Computed values

* Y5SbBi4 in Immm: DFT (r2SCAN) a-axis length 4.453 Å, b-axis lattice constant 6.300 Å, unit-cell edge length c 22.28 Å, ρ_calc 7.449 g/cm3, nearest-neighbor distance averaged over all atoms 3.140 Å
* PtSi2 in Fm-3m: DFT (r2SCAN) a-axis length 5.764 Å, ρ_calc 8.716 g/cm3, nearest-neighbor distance averaged over all atoms 2.496 Å, average distance between Si and its 4 nearest neighbours 2.496 Å
* MgRhZn in Pm: DFT (PBEsol) a-axis length 4.321 Å, b-axis lattice constant 3.075 Å, unit-cell edge length c 6.853 Å, ρ_calc 7.252 g/cm3, nearest-neighbor distance averaged over all atoms 2.589 Å, lattice angle β of the conventional cell 104.4 degrees
* ZrAuIn in F-43m, under biaxial strain of -1.5% in the (111) plane: DFT (r2SCAN) a-axis length 6.430 Å, ρ_calc 10.07 g/cm3, nearest-neighbor distance averaged over all atoms 2.774 Å, shortest center-to-vertex distance in the In coordination polyhedron 2.775 Å, largest In–ligand distance in the first coordination shell 2.813 Å, strain along the (111) plane normal 1.139 %
* KTiF2Cl2 in P4/mmm: DFT (r2SCAN) a-axis length 3.911 Å, unit-cell edge length c 8.257 Å, ρ_calc 2.575 g/cm3, nearest-neighbor distance averaged over all atoms 2.331 Å
* KNbO3 in Amm2: DFT (r2SCAN) a-axis length 3.966 Å, b-axis lattice constant 5.716 Å, unit-cell edge length c 5.742 Å, ρ_calc 4.593 g/cm3, nearest-neighbor distance averaged over all atoms 2.071 Å, average distance between Nb and its 6 nearest neighbours 2.018 Å [measured: a = 4.007 Å (perovskite, on the paper's own axes), density 4.62 g/cm³ (distorted perovskite)]
* Nb2CrMn in Fm-3m: DFT (r2SCAN) a-axis length 6.135 Å, ρ_calc 8.423 g/cm3, nearest-neighbor distance averaged over all atoms 2.656 Å, shortest center-to-vertex distance in the Cr coordination polyhedron 2.656 Å, largest Cr–ligand distance in the first coordination shell 2.656 Å
* SrMgC2O6 in R-3, -1% biaxial strain in the (0001) plane: DFT (r2SCAN) a-axis length 4.863 Å, unit-cell edge length c 16.66 Å, ρ_calc 3.387 g/cm3, nearest-neighbor distance averaged over all atoms 1.487 Å, shortest center-to-vertex distance in the Sr coordination polyhedron 2.541 Å, largest Sr–ligand distance in the first coordination shell 2.541 Å
* BaPd2Au in R-3m: DFT (r2SCAN) a-axis length 4.667 Å, unit-cell edge length c 15.71 Å, ρ_calc 9.194 g/cm3, nearest-neighbor distance averaged over all atoms 2.781 Å
* MgTi3N in Pm-3m: DFT (r2SCAN) a-axis length 4.178 Å, ρ_calc 4.141 g/cm3, nearest-neighbor distance averaged over all atoms 2.262 Å
* AgInTe2 in C2: DFT (r2SCAN) a-axis length 6.430 Å, b-axis lattice constant 6.425 Å, unit-cell edge length c 6.595 Å, ρ_calc 5.826 g/cm3, nearest-neighbor distance averaged over all atoms 2.796 Å, average distance between In and its 4 nearest neighbours 2.831 Å [measured: AgInTe2 (chalcopyrite, I-42d): density 6.12 g/cm³ (X-ray)]
* ScRhAu2 in P4/mmm: DFT (r2SCAN) a-axis length 3.956 Å, unit-cell edge length c 4.225 Å, ρ_calc 13.60 g/cm3, nearest-neighbor distance averaged over all atoms 2.798 Å, shortest center-to-vertex distance in the Au coordination polyhedron 2.798 Å, largest Au–ligand distance in the first coordination shell 2.894 Å
* Mn2FeZn in P4/mmm: DFT (PBEsol) a-axis length 3.929 Å, unit-cell edge length c 3.002 Å, ρ_calc 8.283 g/cm3, nearest-neighbor distance averaged over all atoms 2.472 Å
* CsCu2RhCl6 in R-3, pressurized to 6 GPa: hybrid DFT (HSE06) a-axis length 6.002 Å, unit-cell edge length c 21.91 Å, ρ_calc 4.196 g/cm3, nearest-neighbor distance averaged over all atoms 2.422 Å, avg. NN distance at the Cu site (6 neighbors) 2.495 Å
* Rb2RuO2Cl4 in I4/mmm: DFT (r2SCAN) a-axis length 7.165 Å, unit-cell edge length c 9.096 Å, ρ_calc 3.171 g/cm3, nearest-neighbor distance averaged over all atoms 2.400 Å, average distance between Rb and its 12 nearest neighbours 3.480 Å
* ZrTa2C in Cmmm: DFT (r2SCAN) a-axis length 4.835 Å, b-axis lattice constant 8.730 Å, unit-cell edge length c 3.085 Å, ρ_calc 11.86 g/cm3, nearest-neighbor distance averaged over all atoms 2.211 Å, shortest center-to-vertex distance in the C coordination polyhedron 2.142 Å
* Si in P2_1/m, pressurized to 2 GPa: DFT (r2SCAN) a-axis length 6.094 Å, b-axis lattice constant 3.819 Å, unit-cell edge length c 9.019 Å, ρ_calc 2.302 g/cm3, nearest-neighbor distance averaged over all atoms 2.320 Å, shortest center-to-vertex distance in the Si coordination polyhedron 2.269 Å [measured: Si (Fd-3m) at ambient pressure: density 2.33 g/cm³ (bulk)]
* Ti2PtNiGe2 in R3m, -1% [0001] uniaxial strain: DFT (r2SCAN) a-axis length 4.103 Å, unit-cell edge length c 19.91 Å, ρ_calc 8.491 g/cm3, nearest-neighbor distance averaged over all atoms 2.450 Å, shortest center-to-vertex distance in the Ni coordination polyhedron 2.398 Å, largest Ni–ligand distance in the first coordination shell 2.489 Å
* Ti2SiGe in P2/m: DFT (PBEsol) a-axis length 2.827 Å, b-axis lattice constant 3.763 Å, unit-cell edge length c 5.655 Å, ρ_calc 5.500 g/cm3, nearest-neighbor distance averaged over all atoms 2.601 Å, lattice angle β of the conventional cell 99.65 degrees
* CuInSe2 in P3m1: DFT (r2SCAN) a-axis length 4.097 Å, unit-cell edge length c 6.774 Å, ρ_calc 5.671 g/cm3, nearest-neighbor distance averaged over all atoms 2.471 Å [measured: CuInSe2 (chalcopyrite, I-42d): density 5.77 g/cm³]
* SiGe in R-3m, -0.75% biaxial strain in the (0001) plane: DFT (r2SCAN) a-axis length 3.894 Å, unit-cell edge length c 19.28 Å, ρ_calc 3.964 g/cm3, nearest-neighbor distance averaged over all atoms 2.386 Å, shortest center-to-vertex distance in the Ge coordination polyhedron 2.399 Å, largest Ge–ligand distance in the first coordination shell 2.411 Å
* Hf2RhAu3 in P4mm: DFT (r2SCAN) a-axis length 3.503 Å, unit-cell edge length c 8.689 Å, ρ_calc 16.37 g/cm3, nearest-neighbor distance averaged over all atoms 2.821 Å
* ordered Sn0.25Ge0.75Se0.5Te0.5 in Cm: DFT (PBEsol) a-axis length 13.88 Å, b-axis lattice constant 4.119 Å, unit-cell edge length c 7.150 Å, ρ_calc 6.181 g/cm3, nearest-neighbor distance averaged over all atoms 2.761 Å, lattice angle β of the conventional cell 99.66 degrees
* ZrCuSn in P6_3mc, under biaxial strain of +1.5% in the (0001) plane: DFT (r2SCAN) a-axis length 4.521 Å, unit-cell edge length c 6.476 Å, ρ_calc 7.923 g/cm3, nearest-neighbor distance averaged over all atoms 2.725 Å, shortest center-to-vertex distance in the Cu coordination polyhedron 2.649 Å, largest Cu–ligand distance in the first coordination shell 2.876 Å